* La<sub>2</sub>Au<sub>3</sub>Si in Pmm2: DFT-PBEsol v<sub>L</sub> (polycrystal) 3.410 km s⁻¹, aggregate shear-wave velocity V<sub>S</sub> 1.623 km s⁻¹, elastic Debye temperature θ<sub>D</sub> 191.5 K